Relaxed structures from a DFT study of O3 adsorbed on Ir(111) precovered with 5.8 O per nm²

They can include metastable forms and reference structures, such as a clean host or a free molecule. Learned potentials proposed many of the starting structures, and made any amorphous part.

A slab (Ir96O9), relaxed in rev-vdW-DF2 with the first 64 atoms held:
105
Lattice="10.9144 0 0 -5.4572 9.4522 0 0 0 27.5" pbc="T T F"
Ir 1.364 0.788 6
Ir 4.093 0.788 6
Ir 6.822 0.788 6
Ir 9.55 0.788 6
Ir 0 3.151 6
Ir 2.729 3.151 6
Ir 5.457 3.151 6
Ir 8.186 3.151 6
Ir -1.364 5.514 6
Ir 1.364 5.514 6
Ir 4.093 5.514 6
Ir 6.822 5.514 6
Ir -2.729 7.877 6
Ir 0 7.877 6
Ir 2.729 7.877 6
Ir 5.457 7.877 6
Ir 0 0 8.228
Ir 2.729 0 8.228
Ir 5.457 0 8.228
Ir 8.186 0 8.228
Ir -1.364 2.363 8.228
Ir 1.364 2.363 8.228
Ir 4.093 2.363 8.228
Ir 6.822 2.363 8.228
Ir -2.729 4.726 8.228
Ir 0 4.726 8.228
Ir 2.729 4.726 8.228
Ir 5.457 4.726 8.228
Ir -4.093 7.089 8.228
Ir -1.364 7.089 8.228
Ir 1.364 7.089 8.228
Ir 4.093 7.089 8.228
Ir 0 1.575 10.456
Ir 2.729 1.575 10.456
Ir 5.457 1.575 10.456
Ir 8.186 1.575 10.456
Ir -1.364 3.938 10.456
Ir 1.364 3.938 10.456
Ir 4.093 3.938 10.456
Ir 6.822 3.938 10.456
Ir -2.729 6.301 10.456
Ir 0 6.301 10.456
Ir 2.729 6.301 10.456
Ir 5.457 6.301 10.456
Ir -4.093 8.665 10.456
Ir -1.364 8.665 10.456
Ir 1.364 8.665 10.456
Ir 4.093 8.665 10.456
Ir 1.364 0.788 12.684
Ir 4.093 0.788 12.684
Ir 6.822 0.788 12.684
Ir 9.55 0.788 12.684
Ir 0 3.151 12.684
Ir 2.729 3.151 12.684
Ir 5.457 3.151 12.684
Ir 8.186 3.151 12.684
Ir -1.364 5.514 12.684
Ir 1.364 5.514 12.684
Ir 4.093 5.514 12.684
Ir 6.822 5.514 12.684
Ir -2.729 7.877 12.684
Ir 0 7.877 12.684
Ir 2.729 7.877 12.684
Ir 5.457 7.877 12.684
Ir 0.016 0.01 14.9
Ir 6.835 2.338 14.924
Ir 1.381 2.358 14.888
Ir 4.1 2.381 14.883
Ir 9.531 2.366 14.933
Ir -2.721 4.72 14.924
Ir 0.004 4.731 14.87
Ir 2.724 4.713 14.916
Ir 5.464 4.742 14.9
Ir -1.357 7.103 14.907
Ir 1.362 7.092 14.944
Ir 4.086 7.081 14.858
Ir 6.828 7.063 14.923
Ir -2.738 9.438 14.898
Ir 0.015 9.441 14.932
Ir 2.754 9.436 14.893
Ir 4.13 8.654 17.049
Ir 8.169 1.512 17.144
Ir 0.011 1.568 17.101
Ir 2.719 1.576 17.114
Ir 5.442 1.575 17.128
Ir 1.379 3.902 17.121
Ir 6.857 3.929 17.131
Ir 0.061 6.31 17.146
Ir 2.663 6.284 17.125
Ir -1.391 3.885 17.207
Ir 4.031 3.938 17.186
Ir -2.746 6.201 17.183
Ir 5.472 6.293 17.201
Ir -4.146 8.735 17.161
Ir -1.306 8.678 17.173
Ir 1.411 8.655 17.158
O 5.524 3.17 18.42
O -2.736 7.851 18.359
O 4.073 0.816 18.453
O 0.039 3.09 18.45
O -1.272 5.524 18.451
O 4.004 5.547 18.453
O 5.389 7.944 18.47
O 7.894 0.975 19.038
O 1.745 9.216 19.053
